DFT results

* hexagonal Cs2NaGaF6: r2SCAN ratio of bulk modulus to shear modulus 1.97, longitudinal wave speed cL 3.79 km s⁻¹, transverse sound velocity 2.08 km s⁻¹, average sound velocity 2.32 km s⁻¹, TD 269 K, theoretical minimum κL 0.67 W/m·K
* Rb3Fe2S4 in Pnma: r2SCAN+rVV10 ratio of bulk modulus to shear modulus 1.92, longitudinal wave speed cL 3.68 km s⁻¹, transverse sound velocity 2.04 km s⁻¹, average sound velocity 2.27 km s⁻¹, TD 226 K, theoretical minimum κL 0.48 W/m·K
* lanthanum titanium trioxide in No. 167: r2SCAN+U ratio of bulk modulus to shear modulus 2.59, longitudinal wave speed cL 6.60 km s⁻¹, transverse sound velocity 3.33 km s⁻¹, average sound velocity 3.74 km s⁻¹, TD 479 K, theoretical minimum κL 1.4 W/m·K
* Zr6Zn23B in Fm-3m: r2SCAN (remark: metallic, and in good metals electrons carry most of the heat) ratio of bulk modulus to shear modulus 1.81, longitudinal wave speed cL 5.16 km s⁻¹, transverse sound velocity 2.91 km s⁻¹, average sound velocity 3.24 km s⁻¹, TD 390 K, theoretical minimum κL 1.0 W/m·K
* SrBi2O4 in No. 12: r2SCAN+rVV10 ratio of bulk modulus to shear modulus 1.49, longitudinal wave speed cL 2.79 km s⁻¹, transverse sound velocity 1.66 km s⁻¹, average sound velocity 1.84 km s⁻¹, TD 210 K, theoretical minimum κL 0.50 W/m·K
* Sr3VO6 in No. 36: r2SCAN ratio of bulk modulus to shear modulus 2.23, longitudinal wave speed cL 4.97 km s⁻¹, transverse sound velocity 2.63 km s⁻¹, average sound velocity 2.94 km s⁻¹, TD 343 K, theoretical minimum κL 0.87 W/m·K
* Co5MnS8 in F-43m: r2SCAN ratio of bulk modulus to shear modulus 1.87, longitudinal wave speed cL 6.26 km s⁻¹, transverse sound velocity 3.50 km s⁻¹, average sound velocity 3.89 km s⁻¹, TD 464 K, theoretical minimum κL 1.2 W/m·K
* BaPd4In2Sn in No. 166: r2SCAN (remark: metallic, and in good metals electrons carry most of the heat) ratio of bulk modulus to shear modulus 3.43, longitudinal wave speed cL 3.33 km s⁻¹, transverse sound velocity 1.53 km s⁻¹, average sound velocity 1.72 km s⁻¹, TD 183 K, theoretical minimum κL 0.45 W/m·K